crystal & symmetry & case & method & remark & result \\
\hline
Cu$_{2}$O(100) with 5.6 bridging OH/nm² (model of native copper oxide) & - & reaction Hf(NMe2)4 → Hf(NMe2)3* + NMe2* (Hf(NMe2)4 = tetrakis(dimethylamido)hafnium) at a full inhibitor layer of bis(dimethylamino)dimethylsilane (bound by SiMe2(NMe2)2 + H* → SiC4H12N* + C2H7N; 1.4 per nm²), 1.43 nm² supercell, gas pressure 10 Pa & transition-state theory on rev-vdW-DF2//r²SCAN+rVV10 & not checked against measurements; from a constrained structure, not a true saddle; in the adsorbed product the ligand only bridges to the surface; the product can fall back, so it assumes a further step that takes 1 s; with estimated vibrations & log₁₀ of the net reaction rate per surface site (s⁻¹) at 150 °C, side reactions ignored -31.6; log₁₀ of the net reaction rate per surface site (s⁻¹) at 250 °C, side reactions ignored -29.1; log₁₀ of the net reaction rate per surface site (s⁻¹) at 350 °C, side reactions ignored -27.4 \\
gas-phase reaction MoF6 + Si(NH2)4 → Mo(NH2)F5 + SiF(NH2)3 & - & second reactant: a molecular model of an amino group; surface modeled: silicon nitride & r²SCAN-D4//ωB97X-D3(BJ) & not checked against measurements & enthalpy change from reactants to products at 298 K -58.9 kJ/mol \\
Zn/Hf co-substituted wurtzite GaN with cation-site fractions of 8.33% Zn and 8.33% Hf & - & (0001) growth plane, -2% biaxial strain, one quasi-random Ga$_{40}$Zn$_{4}$Hf$_{4}$N$_{48}$ simulation cell, free of domain walls & DFT-r2SCAN & the same calculation in r2SCAN+rVV10 missed its lab check & clamped-film piezoelectric coefficient d$_{33}$,f along the film normal 1.93 pm/V \\
the aqueous cleavage of the Si-H bond of SiH(SiH3)2-H (a cluster model of silicon) by HF2⁻ & - & 3 further explicit waters, etchant at 1 mol/L, associative path & r²SCAN-D4/SMD//B3LYP-D4 & this method missed its lab check; the change with temperature is unreliable & per-bond log10 TST rate (rate in s⁻¹) for 1 M etchant at T = 80 °C 1.5 \\
SiO$_{2}$ (amorphous, densified) & - & reaction Si-O + HF → Si-F + H-O of one molecule with one Si-O bond, site selected as typical, Si–O distance 1.62 Å, first shell of 4 O for the attacked Si and 2 Si for the leaving O, Si–O–Si = 139° & transition-state theory on r²SCAN+rVV10 & not checked against measurements; the glass is a bond-switching model; rough, as the saddle's unstable mode wasn't resolved; the attacked bond doesn't fully break; no tunnelling or back reaction & log10 of the attempt frequency in s⁻¹ at 900 °C, including the zero-point energy factor 12.3 \\
amorphous In-Ga-Zn oxide (In:Ga:Zn = 2:1:1) & - & O atom (neighbours Zn at 1.90 Å (which has 4 O), Zn at 2.01 Å (4 O), In at 2.17 Å (5 O), In at 2.25 Å (5 O); 2.56 Å from the defect) at an O vacancy holding two H (charge 0; as two H on metals; the missing O was bonded to 1 In, 1 Ga and 2 Zn; nearest metals In at 1.9 Å, Ga at 2.0 Å, Zn at 2.1 Å, Zn at 2.2 Å and Zn at 3.6 Å) & DFT-r2SCAN & not checked against measurements; a learned potential made the glass; with the core hole its sign may differ & ΔE$_{B}$(O 1s, initial state) with respect to the pristine-film O average 0.21 eV; initial-state ΔBE(O 1s) vs. the same atom without the defect 0.34 eV \\
Ga-O bond cleavage by HF in aqueous solution in Ga(OH)$_{2}$(H$_{2}$O)-OIn(OH)$_{2}$(H$_{2}$O) (a cluster model for In, Ga, Zn or Sn oxides such as IGZO or ITO) & - & explicit solvation by 3 further H2O, 1 mol dm⁻³ etchant, mechanism in which the metal first coordinates the new ligand & LC-ωPBE-D3(BJ)/SMD//B3LYP-D4 & this method missed its lab check; the change with temperature is unreliable; the metal has fewer neighbors than in many solids, so may react far more easily than its film; the metal may hold too few waters; ωB97M-V's barriers on metals are below measured ones; forms with a further bridge, which can be much lower, were left out & per-bond log10 TST rate (rate in s⁻¹) for 1 M etchant at T = 80 °C 8.2 \\
CH$_{3}$CH$_{2}$O adsorbed on the Ir(111) surface & - & - & rev-vdW-DF2 & this method missed its lab check & formation energy (gas-phase references: CH$_{4}$, H$_{2}$O, H$_{2}$) 1.48 eV \\
InAs (indium(III) arsenide) & F$\bar{4}$3m, cubic & As substituting for In at an intrinsic stacking fault (ISF) on (111), defect charge 0, its bulk site taken as zero & HSE06 on r²SCAN geometries (VASP) & not checked against measurements & relative energy of the site with local hexagonal stacking 0.4 Å from the fault midplane on the cation-face side -0.051 eV; relative defect energy ΔE at a hexagonal (h) site 3.1 Å from the fault mid-plane towards the anion-polar face -0.009 eV \\
V_O defect in the interface region of a-SiO$_{2}$ on a-InGaZnO$_{4}$, interface model 2 & - & 0.5 Å into the amorphous InGaZnO4 from interface 2, total charge +2, reaction: H in the O vacancy + H on a nearby anion → the vacancy + H2 & DFT-HSE06 & one path at one site in one model; an end point may not be fully relaxed; more than one step, with one saddle converged; not checked against measurements & forward barrier height 2.36 eV \\
neutral aqueous hydrolysis of Si(OH)F$_{2}$–OSi(OH)$_{3}$ (a cluster mimicking SiO$_{2}$) at the Si–O bond & - & 3 additional explicit water molecules, pure water, associative mechanism & B3LYP-D4/C-PCM & this method missed its lab check & free energy rise between the two structures that determine the ωB97M-V barrier (25 °C) 51.6 kJ/mol \\
amorphous hydrogenated silicon carbide (a-SiC:H) containing 42 at.% hydrogen (Si$_{40}$C$_{44}$H$_{60}$ model) & - & reaction Si-CH3 + HF → Si-F + CH4 of one molecule with one Si-CH3 bond, one representative site: d(Si–C) = 1.88 Å, attacked Si neighbors 4 C, leaving C neighbors 3 H + 1 Si, ∠Si–C–X = 106°, 108°, 120° from this bond & r²SCAN+rVV10 & barely checked against measurements; the glass is a bond-switching model; probably about 0.2 eV too low, to judge by coupled cluster on molecules & TS energy (relative to the isolated molecule and bare glass) 1.68 eV; ΔE‡ relative to the molecule's lowest minimum beside the bond 2.05 eV \\
amorphous In-Ga oxide (In:Ga = 3:1) & - & Ga atom (bonded to 4 O at 1.84 to 1.88 Å), defect-free, quenched sample 4 & DFT-r2SCAN & such values missed their lab check; a learned potential made the glass & quadrupole interaction constant C_Q of the ⁷¹Ga nucleus 17.5 MHz; quadrupole asymmetry parameter η 0.28 \\
HF$_{2}$⁻ attack on a Si(OSiH$_{3}$)F$_{2}$-OSiH$_{3}$ cluster representing SiO$_{2}$ with Si–O bond rupture in aqueous medium & - & 3 extra explicit H2O, [etchant] = 1 M, associative pathway & r²SCAN-D4/SMD//B3LYP-D4 & this method missed its lab check; in ωB97M-V/SMD it lies below a neighboring minimum, so is no barrier from that side & free energy of the Si–F bond-forming transition state TS1 relative to the isolated reactants at 25 °C 23.2 kJ/mol \\
cyclo[CCHCHCHCH] adsorbed on Si-terminated CoSi2(111) precovered with 2.0 Co(Cp) per nm² & - & 1.49 nm² cell & rev-vdW-DF2 & - & net atoms-in-molecules (AIM) charge of the adsorbate -1.14 e; adsorbate-induced work function change 0.12 eV; highest harmonic vibrational frequency of the adsorbate 3119 1/cm \\
Zn substituting for one Al atom at a depth of 5.8 Å in Al-terminated RuAl(100) & - & - & RPBE on rescaled rev-vdW-DF2 geometries & the same calculation in rev-vdW-DF2 missed its lab check on pure metals & substitutional formation energy E$_{form}$ (Zn supplied by solid zinc, Al removed to solid aluminum) 1.71 eV \\